At the Stillinger-Weber (force field) level, Zn2SSe (I212121) shows a configurational energy relative to the ordered P-4m2 structure containing 33% unlike pairs of 0.715 meV per atom.